α-Al2O3 (space group R-3c), Hf on Al's site next to N on O's site, charge -1, spin 1/2, about C1 symmetry, nucleus: Al with 6 O at 1.81 to 1.99 Å, 3.58 Å from the atom with the most spin | DD-PBE0 on HSE06 geometries | quadrupole coupling eQVzz/h of ²⁷Al -4.38 MHz | net spin on the atom (in its Voronoi cell) 0.004 electrons
2H-AlN, complex of Li incorporated on the Al sublattice and Zn incorporated on the Al sublattice, charge -1, spin 1, about Cs symmetry, nucleus: Al with 4 N at 1.87 to 1.91 Å, 1.91 Å from the atom with the most spin | hybrid DFT (HSE06) | quadrupole coupling eQVzz/h of ²⁷Al 5.52 MHz | field-gradient asymmetry η 0.46 | net spin on the atom (in its Voronoi cell) 0.001 electrons | net s spin on the atom (in its PAW sphere) -0.003 electrons | net p spin on the atom (in its PAW sphere) -0.005 electrons | net d spin on the atom (in its PAW sphere) 0.004 electrons